r2SCAN+rVV10 run on chlorinated m-HfO₂(-111) with 9.2 Cl/nm², reaction Hf* + 4 Cl* + 2 N2H4(g) → Hf vacancy + HfCl4(N2H4)2(g) at a top Hf atom (originally bonded to 4 O and 3 Cl), surface area of 1.31 nm² per cell (remark: not checked against measurements; includes the strain of a crowded layer; may include a rearrangement of the surface) finished: overall reaction energy per removed atom = -0.81 eV